Computed values

HSE06 hybrid DFT run on cadmium titanium nitride CdTiN2 (space group I-42d, #122) finished: electron band mass = 0.63 m₀